LDA gives InAlSb₂ [I4̄2d] a calculated band gap of 0.3 eV.
PBEsol predicts that ScTiAl₆ [P6̄m2] has a phonon-limited resistivity at 300 K of 25 μΩ cm.
r2SCAN predicts that Ti₃Pd₅ [P4/mmm] (-1.6% biaxial strain in the (110) plane) has a volume of 15 Å³/atom.
PET-OMat-S (machine-learned potential) predicts that MgZnGe₂P₄ [I4̄] has a shear modulus (Hill average) of 38.94 GPa, a Young's modulus (Hill average) of 98.03 GPa, an elastic constant C11 of 104.3 GPa, an elastic constant C12 of 49.46 GPa, an elastic constant C13 of 50.67 GPa and an elastic constant C33 of 99.71 GPa.